Calculated properties

* hexagonal RbSb5V3 in P6/mmm, hexagonal: DFT-PBEsol formation energy -0.26 eV per atom
* Mo5GeB2H in I4/mcm: DFT-r2SCAN formation energy -0.28 eV per atom
* LiReO4 in R-3m: DFT-PBE formation energy -1.92 eV per atom; vs lab value: LiReO4 (phase not stated): formation enthalpy = -1060.4 kJ/mol (298.15 K)
* hexagonal Ba5Ga5Pt in P-6m2, hexagonal: DFT-r2SCAN formation energy -0.51 eV per atom
* hexagonal N2W in P-6m2, hexagonal: DFT-r2SCAN formation energy -0.36 eV per atom
* rhombohedral CrS2Tl in R3m, rhombohedral: DFT-r2SCAN formation energy -0.84 eV per atom
* orthorhombic B4TaV in Immm, orthorhombic: DFT-PBE formation energy -0.69 eV per atom
* Mg2NiAl in C2/m: DFT-r2SCAN formation energy -0.20 eV per atom
* orthorhombic AgK2Sb in Cmcm, orthorhombic: DFT-HSE06 formation energy -0.47 eV per atom
* monoclinic Be2CuPt in P21, monoclinic: DFT-r2SCAN formation energy -0.41 eV per atom
* Na3BiO4 in C2/c: DFT-PBE formation energy -1.36 eV per atom; vs lab value: Na3BiO4 (P2/c): formation enthalpy = -288 kcal/mol, or -1.56 eV/atom (298 K)
* monoclinic CaGa4 in C2/m, monoclinic: DFT-r2SCAN formation energy -0.42 eV per atom
* Ag3P11 in Cm: DFT-r2SCAN formation energy -0.06 eV per atom
* NaPtZn2 in Fm-3m: DFT-r2SCAN formation energy -0.32 eV per atom
* tetragonal AcKO6Sn2 in P4/mmm, tetragonal: r2SCAN+rVV10 formation energy -2.48 eV per atom
* tetragonal Cl5Cs2Mn in P4/mmm, tetragonal: r2SCAN+U+rVV10 formation energy -1.86 eV per atom
* tetragonal FeLiO2 in P43212, tetragonal: r2SCAN+U formation energy -1.92 eV per atom; vs lab value: FeLiO2 (cubic, Fm-3m): formation enthalpy = -769 kJ/mol (298 K)
* trigonal HfO6SrTe in P312, trigonal: DFT-HSE06 formation energy -2.42 eV per atom
* hexagonal Pt3Sc3Zr2 in P63/mcm, hexagonal: DFT-r2SCAN formation energy -1.01 eV per atom
* tetragonal FeO4Ta in I41md, tetragonal: DFT-PBE formation energy -2.14 eV per atom
* cubic CrMgO4 in F-43m, cubic: DFT-PBE formation energy -2.13 eV per atom; vs lab value: CrMgO4 (phase not stated): formation enthalpy = -318.3 kcal/mol, or -2.3 eV/atom
* tetragonal BiGd2 in P4/nmm, tetragonal: DFT-r2SCAN formation energy -0.77 eV per atom
* tetragonal BrNbSe in P-4m2, tetragonal: r2SCAN+rVV10 formation energy -1.08 eV per atom
* cubic Fr2GeH6 in Fm-3m, cubic: r2SCANh formation energy -0.09 eV per atom